KSrSb (P63/mmc) by r2SCAN+rVV10 → calculated band gap 0.89 eV
Gd2Be2O5 (C2/c) by r2SCAN meta-GGA → calculated least direct gap 4.47 eV
AlTiO3 (R-3) by r2SCAN meta-GGA → density 4.28 g/cm³, energy above competing phases 46 meV/atom, cohesive energy 6.55 eV/atom
LuPdGa (P-62m) by r2SCAN meta-GGA → ratio of the density of states at the Fermi level to its mean on the fuller side 1.39, mean density of states on the fuller side 0.49 per eV per atom
SrPdF4 (P42/mmc) by r2SCAN meta-GGA → net moment 0.00 μB/atom
MnVO4·H2O (C2/c) by r2SCAN meta-GGA → net moment 0.00 μB/atom
AlB2-type TiB2 (P6/mmm) by r2SCAN meta-GGA → shear modulus 266.5 GPa, Young's modulus 596 GPa; vs measured: shear modulus 249 GPa (ceramic), Young's modulus 550 GPa (ceramic, hot-pressed)
Cr5O12Cl3 (R3) by r2SCAN+rVV10 → energy of formation -1.56 eV/atom
monoclinic ScOF by r2SCAN+rVV10 → energy of formation -4.13 eV/atom
Sr2BiH (P4/mmm) by r2SCAN+rVV10 → density 5.17 g/cm³, energy above competing phases 111 meV/atom, cohesive energy 3.09 eV/atom
CaEuSi4 (I-4m2) by r2SCAN meta-GGA → density 4.09 g/cm³, energy above competing phases 9 meV/atom, cohesive energy 4.31 eV/atom, states at Fermi level 0.31 per eV per atom
Zr4Ti3W5 (Amm2) by DFT (PBE) → density 10.59 g/cm³, cohesive energy 6.93 eV/atom, states at Fermi level 1.56 per eV per atom
Cu4NbS4Cl (C2) by r2SCAN+rVV10 → volume 19.6 Å³/atom
LaB2O4Cl (P-1) by r2SCAN meta-GGA → net moment 0.00 μB/atom
Tl2HfI6 (P21/c) by HSE06 hybrid DFT → calculated least direct gap 2.86 eV
KSiBO4 (P63) by HSE06 hybrid DFT → calculated least direct gap 7.40 eV
Mo2O3 (R-3c), element: Mo by PBEsol+U+V → mean U by linear response 4.56 eV, mean V to the ligands by linear response 0.95 eV, d share of the valence-band top by PBEsol+U+V 63 %
(NH4)2CsCr(O2)4 (I-42m) by r2SCAN meta-GGA → calculated least direct gap 2.51 eV
Cr3F8 (P2) by r2SCAN meta-GGA → largest atomic moment 3.00 μB, magnetisation 0.32 T, lead of parallel spins over the best other order -8 meV per magnetic atom
WCoB2 (Pnma) by r2SCAN meta-GGA → volume 9.1 Å³/atom
Mg2TiGeO6 (R3) by r2SCANh → net moment 0.00 μB/atom
ε-FeSi (P213), ISPIN = 1 by r2SCAN meta-GGA → energy of formation -0.27 eV/atom; vs measured: FeSi (FeSi type, P213): formation enthalpy -19.2 kcal/mol
ScZr3As4 (P4/mmm) by r2SCAN meta-GGA → bulk modulus 117 GPa
Cs4PtCrSe4 (Pmmn) by DFT (PBE) → largest atomic moment 3.38 μB, magnetisation 0.00 T, lead of parallel spins over the best other order -9.9 meV per magnetic atom
LiYSe2 (P63mc) by r2SCAN+rVV10 → calculated band gap 2.45 eV
In2Te3 (R3m) by r2SCAN+rVV10 → net moment 0.00 μB/atom
MgMn4Se5 (I-4) by r2SCAN+rVV10 → volume 24.9 Å³/atom
Y3CoGe7 (Amm2) by r2SCAN meta-GGA → calculated band gap 0.00 eV
Na2BiF6 (P42/mnm) by r2SCAN meta-GGA → share of Bi s in the valence edge 31 %
AuI (P-31m) by r2SCAN+rVV10 → density 7.89 g/cm³, cohesive energy 2.62 eV/atom; vs measured: AuI (P42/ncm): density 8.25 g/cm³ (293 K, pycnometry), cohesive energy 501 kJ/mol (heats of formation)
La2NiTcO6 (P21/c) by r2SCAN+U → density 7.06 g/cm³, energy above competing phases 19 meV/atom
Ba3CeTe7 (Imm2) by HSE06 hybrid DFT → calculated least direct gap 0.85 eV